DFT results

H2O* → OH* + H* on Cp-precovered Ir(111) (1.9 Cp/nm²), surface cell area 1.61 nm² by optB88-vdW//rev-vdW-DF2 (remark: the same calculation in rev-vdW-DF2 missed its lab check on clean surfaces' barriers; the layer rearranges into a lower form than its reference; the layer has a lower arrangement that the search missed; counts from the reactant's rearranged layer; the top may be too high, as its layer is in a higher form than the reactant's) => barrier height from the adsorbed reactant to the transition state 0.76 eV
reaction Ru(Me-amd)2(CO)2* → Ru(CH3NC(CH3)NCH2)(Me-amd)(CO)2* + H* on Ru(10-15) precovered with 5.9 Si per nm², 1.69 nm² cell, Me-amd: N,N'-dimethylacetamidinate by rev-vdW-DF2 (remark: this method missed its lab check on clean surfaces' barriers; an adsorbed state may be short-lived) => barrier height from the adsorbed reactant to the transition state 0.89 eV
HCOOH(ads) → COOH(ads) + H(ads) on MeCp-covered Rh(111) (1.9 MeCp/nm²), surface cell area 1.57 nm² by rev-vdW-DF2 (remark: this method missed its lab check on clean surfaces' barriers) => barrier height from the adsorbed reactant to the transition state 0.37 eV, E_a of the reverse step, with the products adsorbed apart as the reference 1.15 eV
dissociation of adsorbed MoO2I2 into adsorbed MoOI2 and O on I-precovered Mo(321) (5.4 I atoms per nm²), surface cell area 1.11 nm² by RPBE//rev-vdW-DF2 (remark: the layer rearranges into a higher form than its reference, and a lower one may exist; the barrier may be far too high, as the path may not begin at the reactant's lowest pose) => barrier height from the adsorbed reactant to the transition state 0.62 eV
reaction AlH2(iPr-amd)* → AlH2* + iPr-amd* on Al-terminated NiAl(100), iPr-amd: N,N'-diisopropylacetamidinate by r2SCAN+rVV10//rev-vdW-DF2 (remark: the same calculation in rev-vdW-DF2 missed its lab check; the barrier may be far too high, as the path may not begin at the reactant's lowest pose) => barrier height from the adsorbed reactant to the transition state 0.70 eV, transition-state energy relative to the gas-phase reactant -2.67 eV
the reaction CHCHCC* → CCHCC* + H* on Al/Ru-terminated RuAl(110) by optB88-vdW//rev-vdW-DF2 (remark: the same calculation in rev-vdW-DF2 missed its lab check) => barrier height from the adsorbed reactant to the transition state 0.84 eV
surface reaction CH2C(CH2)NCH(a) → CH2C(CH2)N(a) + CH(a) on NiSi(010) terminated by both Ni and Si atoms (cell with b < a < c) by RPBE//rev-vdW-DF2 (remark: the saddle has no imaginary mode on a rigid slab) => barrier height from the adsorbed reactant to the transition state 1.03 eV